Calculated properties

When a Zn atom (neighbours O at 1.96, 1.98, 2.09, 2.13 and 2.17 Å; nearest metal In at 2.85 Å) in amorphous In-Ga-Zn oxide (In:Ga:Zn = 2:1:2) (defect-free, quenched sample 7) is calculated with LAK ΔSCF on r2SCAN geometries (remark: not checked against measurements; a learned potential made the glass), the core-level Zn 2p binding-energy shift (relative to its element's mean in the defect-free film) is -0.35 eV.
When a Ga atom (bonded to 4 O at 1.81 to 1.90 Å) in Ga-Zn-O in the amorphous phase (Ga:Zn at. ratio 1:5) (defect-free, quenched sample 7) is calculated with r2SCAN with semicore states (remark: such values missed their lab check; a learned potential made the glass), the quadrupole coupling C_Q of ⁷¹Ga is -10.4 MHz.
We ran r2SCAN on Ca diffusion by exchange with a vacancy in Ti$_{3}$SiC$_{2}$ [P6$_{3}$/mmc, no. 194] (on Si's site, paired with a vacancy of Si) (remark: this method missed its lab check; diffusion in real samples may be far faster) and found that its activation energy of diffusion with equilibrium vacancies (against bulk Si) is 3.02 eV.
We ran r2SCAN+rVV10 on the reaction O-H* + O-GeBr3* → (O)2GeBr2* + HBr (later ligand exchange; following O-H* + GeBr4 → O-GeBr3* + HBr; the grafted Ge is bonded to one O of the surface) on OH-terminated amorphous SiO$_{2}$ (4.1 OH nm⁻²) (1.45 nm² cell) (remark: one patch of a glass that a learned potential made) and found that its highest occupied level of the slab (after the step, with any gaseous product gone, relative to vacuum) is -8.10 eV, its lowest unoccupied level of the slab (after the step, with any gaseous product gone, relative to vacuum) is -3.34 eV and its change in the cell's outward dipole (after the step, with any gaseous product gone, from the surface before the step) is -0.07 e Å.
When Si–O bond cleavage in Si(OH)$_{3}$-OGe(OH)$_{3}$ (a cluster model of SiGe oxide) by aqueous H$_{2}$F$_{3}$⁻ (3 further explicit waters, etchant at 1 mol/L, associative path) is calculated with ωB97M-V/SMD//B3LYP-D4 (remark: this method missed its lab check), the Gibbs energy of the reactant complex relative to the separated reactants (25 °C) is -1.2 kJ/mol, the Gibbs energy of the first transition state relative to the separated reactants (Si-F forms, 25 °C) is 37.6 kJ/mol, the Gibbs energy of the first intermediate relative to the separated reactants (adduct, 25 °C) is 19.2 kJ/mol, the Gibbs energy of the second intermediate relative to the separated reactants (adduct, 25 °C) is 14.3 kJ/mol and the Gibbs energy of the product complex relative to the separated reactants (25 °C) is -11.0 kJ/mol.
We ran HSE06 on r2SCAN geometries on an In atom (bonded to 6 O; 3.93 Å from the defect) at an O vacancy with one H 4.0 Å away (charge +1; as H on metal; the missing O was bonded to 1 In and 2 Zn; the metals nearest to the vacant site are Zn at 1.8 Å, In at 2.2 Å, Zn at 2.3 Å, In at 2.8 Å and Ga at 3.1 Å) in amorphous InGaZnO4 (cooled at 270 K/ps) (remark: such values missed their lab check, which had only other elements; a learned potential made the glass; includes a lasting rearrangement of the glass) and found that its quadrupole coupling C_Q of ¹¹⁵In is -226 MHz.
When a F dopant on an O site paired with a Mg dopant on a Hf site (F$_{O}$–Mg$_{Hf}$) in ferroelectric orthorhombic HfO$_{2}$ (charge 0, spin 1/2, on the O site with 3 Hf at a mean 2.10 Å, about C1 symmetry, nucleus: Mg with 6 O at 2.08 to 2.30 Å and 1 F at 2.33 Å, part of the defect, 2.1 Å from the atom with the most spin) is calculated with PBEsol on HSE06 geometries (remark: this charge is never the stable one; the electron may be partly the host's own; the isotropic part lacks core polarization), the isotropic ²⁵Mg hyperfine coupling a is 2.73 MHz and the axial ²⁵Mg hyperfine coupling b (A∥ = a + 2b) is -0.16 MHz.
We ran a mean-field microkinetic model on optB88-vdW//rev-vdW-DF2 (worse than guessing on published processes) on the MoOCl$_{4}$/B$_{2}$H$_{6}$ thermal ALD process for Mo on Mo(111) (doses: 10 Pa for 2 s then 100 Pa for 10 s, with 5 s purges) (remark: this model missed its lab check; saturation is unsure, as dense layers rebuild the surface; etching; that may be false, as this functional puts deposition too far uphill) and found that its net Mo growth per cycle (400 °C) is -24 atoms/nm².
When a substitutional Al dopant paired with a substitutional In dopant (Al$_{Si}$–In$_{Si}$) in Si (net spin 0 μB at charge 0 and 1 μB at charge -1) is calculated with HISS + one-dimensional multiphonon theory with HSE06 coupling (remark: from an extrapolated curve; such values missed their lab check badly, and real capture can be far faster), the direct multiphonon capture cross-section at 300 K (electron capture at charge 0) is 2.1e-17 cm².
We ran PBEsol on the molybdenum adatom on the mixed molybdenum–silicon-terminated (103) face of MoSi$_{2}$ in the C11b structure (ideal cut) (remark: the same calculation in r2SCAN missed its lab check on pure metals' adatoms; its lowest form is Mo on Si's site plus Si adatom; this ideal face wouldn't be stable in equilibrium) and found that its migration barrier (along [010]) is 0.49 eV and its migration barrier counted from the lowest metastable state on its path (along [010]) is 0.38 eV.
We ran HSE06 on r2SCAN geometries on an O atom (bonded to 1 In and 3 Zn; 3.33 Å from the defect) at interstitial H (charge -1; as a hydroxyl; nearest metals Zn at 2.5 Å, Zn at 2.6 Å, Zn at 2.7 Å, In at 2.9 Å and Zn at 3.2 Å) in amorphous In-Zn oxide (In:Zn = 1:1) (remark: such values missed their lab check; a learned potential made the glass; it may ionize in a larger cell; metals trap two of the electrons, and in HSE06 such forms are almost never as stable as charge +1) and found that its quadrupole coupling C_Q of ¹⁷O is -1.78 MHz.
When an O atom (bonded to 3 Ga; 2.65 Å from the defect) at interstitial H (charge -1; as H on metal; nearest metals Ga at 1.6 Å, Ga at 2.3 Å, Ga at 2.6 Å, Ga at 3.0 Å and Ga at 3.2 Å) in Ga-Zn-O in the amorphous phase (Ga:Zn at. ratio 5:1) is calculated with LAK on r2SCAN geometries (remark: such values missed their lab check; a learned potential made the glass; usually not the lowest form at this charge), the quadrupole coupling C_Q of ¹⁷O is 5.49 MHz.
When a short-circuited Ta(110)/wurtzite ZnO(0001)/Ta(110) capacitor (8 cation planes thick, bcc Ta strained to fit the film, single domain) is calculated with r2SCAN+rVV10 (remark: this method missed its lab check; an electrode reconstructed; an interface reacted; a band edge is near the Fermi level in r2SCAN+rVV10, so carriers may spill into the film; includes any change in the interface's bonding), the change in the electron barrier on polarization switching (pointing away from the electrode minus toward it) is -0.64 eV and the effective screening length is -0.032 Å.
We ran r2SCAN on HSE06 geometries on a B dopant on a Si site paired with a Cl dopant on a C site (B$_{Si}$–Cl$_{C}$) in 4H-SiC (4H polytype, charge -1, spin 1/2, on the hexagonal site of C and the quasi-cubic site of Si, about C1 symmetry, nucleus: C with 4 Si at 1.83 to 1.89 Å, 1.83 Å from the atom with the most spin) and found that its net spin on the atom (in its Voronoi cell) is 0.031 electrons.
When an H atom (of a hydroxyl; nearest O at 0.971 and 2.19 Å; its O has Ga at 1.94 Å (which has 3 O), Zn at 2.10 Å (4 O), Zn at 2.12 Å (4 O)) at interstitial H (charge -1; as a hydroxyl; nearest metals Ga at 2.4 Å, Zn at 2.5 Å, Ga at 2.7 Å, Zn at 2.8 Å and Ga at 2.9 Å) in Ga-Zn-O in the amorphous phase (Ga:Zn at. ratio 2:1) is calculated with HSE06 on r2SCAN geometries (remark: such values missed their lab check, which had only other elements; a learned potential made the glass; metals trap two of the electrons; includes a lasting rearrangement of the glass), the quadrupole coupling C_Q of ²H is 0.286 MHz and the field-gradient asymmetry η is 0.06.
We ran HSE06 on wurtzite-type ZnO containing Zr at 4.17% of cation sites and charge-balancing cation vacancies at 4.17% of cation sites (stress-free, one quasi-random Zn44Zr2O48 cell) (remark: the same calculation in r2SCAN+rVV10 missed its lab check) and found that its optical permittivity perpendicular to c is 3.68 and its optical permittivity along c is 3.74.
We ran r2SCAN with half a core hole on an O atom (neighbours Zn at 1.92 Å (which has 4 O), Zn at 1.94 Å (4 O), Zn at 1.96 Å (4 O), Zn at 2.02 Å (4 O)) in amorphous In-Zn oxide (In:Zn = 1:5) (defect-free, quenched sample 2, 1 eV broadening, energy scale calibrated to ZnO's measured peak) (remark: such values missed their lab check; a learned potential made the glass) and found that its onset of the O K-edge absorption (where the cross-section reaches 0.25 Mb) is 532.13 eV, its centroid of the O K-edge absorption (over 528 to 548 eV) is 538.84 eV, its peak energy of the O K-edge absorption (1st of 2 peaks) is 534.5 eV and its peak energy of the O K-edge absorption (2nd of 2 peaks) is 537.8 eV.
When a Ca dopant on an Al site paired with a Ge dopant on an Al site (Ca$_{Al}$–Ge$_{Al}$) in alpha-Al$_{2}$O$_{3}$ [R$\bar{3}$c, no. 167] (charge +2, spin 1, about C1 symmetry, nucleus: O with 4 Al at 1.88 to 2.15 Å and 1 O at 2.13 Å, 7.14 Å from the atom with the most spin) is calculated with HSE06, the principal ¹⁷O hyperfine value (smallest in size) is 10.6 MHz, the principal ¹⁷O hyperfine value (middle in size) is 10.7 MHz, the principal ¹⁷O hyperfine value (largest in size) is -109 MHz and the core-polarization part of the isotropic ¹⁷O hyperfine coupling is 33.4 MHz.
When a single Cu adatom on Ge-substituted Al(111) (Ge in 1/4 of the top layer) is calculated with transition-state theory on RPBE with r2SCAN+rVV10's prefactor (remark: not checked against measurements; the adatom is metastable, as it's lower once it enters or rearranges the surface; the added element's arrangement is assumed), the rate per path of exchange with a surface atom (25 °C) is 1.7e+10 s⁻¹ and the rate per path of exchange with a surface atom (100 °C) is 4.6e+10 s⁻¹.
We ran RPBE on a periodically ordered alloy containing 1 Be_Ge per 16 Ge lattice sites in Ge [Fd$\bar{3}$m, no. 227] (neutral Ge15Be cell of symmetry F-43m, in shear on (111) along [11-2], other stresses relaxed) (remark: not checked against measurements; earlier instabilities weren't tested) and found that its ideal shear strength (first peak of the true stress) is 5.00 GPa, its engineering shear strain at the peak stress is 31.5 % and its change in the ideal shear strength from the pure host's is 1.1 %.
When a Cl atom (in Cl3Si; bonded to Si, and to Pd of the surface) of reacted Si2Cl6 (split into Cl3Si (on Pd), 2 × Cl (on Pd) and ClSi (on Pd)) on bare Pd(111) surface (coverage 0.95 per nm²) is calculated with r2SCAN ΔSCF on r2SCAN+rVV10 geometries (remark: not checked against measurements; other products may be lower), the core-level Cl 2p3/2 binding-energy shift (relative to Cl bonded to Si in gaseous Si2Cl6, after adding the adsorbate-free surface's work function) is -2.99 eV, the initial-state part of the Cl 2p3/2 shift (relative to Cl bonded to Si in gaseous Si2Cl6, after adding the adsorbate-free surface's work function) is -0.19 eV and the final-state (screening) part of the Cl 2p3/2 shift (relative to Cl bonded to Si in gaseous Si2Cl6, after adding the adsorbate-free surface's work function) is -2.80 eV.
We ran ωB97M-V//ωB97X-D3(BJ) on the gas-phase dissociative electron attachment e⁻ + La(NH2)(NMe2)2 → La(NMe2)2⁻ + NH2 (remark: not checked against measurements) and found that its thermochemical threshold energy at 0 K is 3.47 eV.
We ran r2SCAN on r2SCAN+rVV10 geometries on the adsorbed product of the step O-H* + InMe3 → O-InMe2* + CH4 on GaN(0001) with three OH and one H$_{2}$O per four outermost Ga atoms, one on each (coverage 0.95 per nm²) (remark: the slab has an unscreened polarization field; the surface is metastable, as it has a lower form; the product may have lower forms) and found that its shift of the vacuum level by the adsorbate (relative to the adsorbate-free surface) is -0.07 eV.
When a Ga atom (bonded to 4 O; 3.90 Å from the defect) at interstitial H (charge -1; as a hydroxyl; nearest metals Ga at 2.4 Å, In at 2.6 Å, Ga at 2.6 Å, Ga at 2.9 Å and In at 3.2 Å) in amorphous In-Ga oxide (In:Ga = 1:5) is calculated with r2SCAN (remark: such values missed their lab check; a learned potential made the glass; metals trap two of the electrons, and in HSE06 such forms are almost never as stable as charge +1; includes a lasting rearrangement of the glass), the quadrupole coupling C_Q of ⁷¹Ga is -15.1 MHz and the field-gradient asymmetry η is 0.64.
We ran r2SCAN on Li on Mg's site next to a vacancy of O in MgO [Fm-3m] (charge -1, atom: Li with 5 O at 2.08 to 2.17 Å, part of the defect) (remark: leaves out electrons in basins with no nucleus) and found that its Bader charge of Li (ground state) is 0.85 e.
When a Zn atom (bonded to 4 O; 2.98 Å from the defect) at interstitial H (charge +1; as a hydroxyl; nearest metals Zn at 2.3 Å, Zn at 2.4 Å, Ga at 2.5 Å, Zn at 2.8 Å and Zn at 3.0 Å) in Ga-Zn-O in the amorphous phase (Ga:Zn at. ratio 1:2) is calculated with r2SCAN (remark: not checked against measurements; a learned potential made the glass; without the cell's charged background, about 0.2 eV higher per unit of positive charge; with the core hole its sign may differ), the initial-state Zn 1s binding-energy shift (relative to its element's mean in the defect-free film) is -0.26 eV and the initial-state Zn 1s binding-energy shift (relative to the same atom without the defect) is -0.07 eV.
We ran PBEsol on vacancy-compensated Ca-doped Pca2₁ Hf$_{0.75}$Zr$_{0.25}$O$_{2}$, Ca on 3.12% of cation sites and vacancies on 1.56% of O sites (stress-free, one quasi-random Hf23Zr8CaO63 cell, uniform polarization reversal with the polar and spacer layers swapping roles) (remark: not checked against measurements; another path to the same state is lower) and found that its switching barrier is 99.0 meV per formula unit.
We ran r2SCAN on substitutional Be on the Al site at the Al-core 30° Shockley partial in AlSb [F$\bar{4}$3m, no. 216] (Burgers vector 1/6⟨112⟩, line along ⟨110⟩, glide plane (111), core structure: glide set, with its core atoms paired along the line, one defect per 17.5 Å of line) and found that its distance from Be to its nearest atom (at the core, charge -1) is 2.45 Å, its Löwdin charge of Be (at the core, charge -1) is 1.31 e, its distance of its best site from the core's centre (charge -1) is 4.1 Å and its excess Voronoi volume of its best site in the clean core (charge -1) is -1.5 %.
We ran r2SCAN on a Mg dopant on a Sc site paired with a N dopant on an O site (Mg$_{Sc}$–N$_{O}$) in bixbyite Sc$_{2}$O$_{3}$ (charge +3, C1 symmetry, local vibrational mode: the highest of 2, mainly a stretch of O-N) and found that its share of the mode's kinetic energy (on the defect's N) is 0.60, its share of the mode's kinetic energy (on an O 1.34 Å from the defect's N) is 0.33, its share of the mode's kinetic energy (on an O 1.39 Å from the defect's N) is 0.07 and its angle of the motion from a ⟨110⟩ direction (for the defect's N) is 2 degrees.
When a Cl atom (in ClF; bonded to F, and to O of the surface) of reacted ClF3 (split into ClF2 (on In and O) and F (on In)) on bare (111) slab of bixbyite-phase In$_{2}$O$_{3}$ (coverage 0.56 per nm²) is calculated with HSE06 ΔSCF on r2SCAN+rVV10 geometries (remark: not checked against measurements; other products may be lower; less sure, as electrons probably drifted into a level that the hole pulls down), the core-level Cl 2p3/2 binding-energy shift (relative to Cl bonded to 3 F in gaseous ClF3) is -3.55 eV.
When a-Ru$_{54}$Si$_{36}$N$_{10}$ (melt-quenched) is calculated with PBEsol (remark: a learned potential made the glass), the shortest distance from N to the nearest N is 2.51 Å, the shortest distance from N to the nearest Si is 1.72 Å, the shortest distance from N to the nearest Ru is 1.88 Å, the shortest distance from Si to the nearest Si is 2.35 Å, the shortest distance from Si to the nearest Ru is 2.26 Å and the shortest distance from Ru to the nearest Ru is 2.49 Å.
We ran harmonic transition-state theory on optB88-vdW//rev-vdW-DF2 on the reaction Ni(CH2CHCH2)(Cp)* → Ni(CH2CHCH2)* + (Cp)* on Si-terminated NiSi2(111) precovered with 5.2 CH2CHCH2 per nm² (1.15 nm² cell) (remark: the same calculation in rev-vdW-DF2 missed its lab check on clean surfaces' barriers; counts from the reactant's rearranged layer; the top may be too high, as its layer is in a higher form than the reactant's; the search may have missed a lower arrangement of the layer; a lower path may have been missed; only an estimate, as no saddle converged; may be too fast, as any rise to the separated fragments isn't counted) and found that its log10 of the reaction probability per collision from the gas (300 °C, if the layer doesn't block it) is -34.6.